Ti4IrNi3 [R-3m]; HSE06 hybrid DFT; lowest optical phonon at the zone centre (negative if imaginary): -116.6 cm⁻¹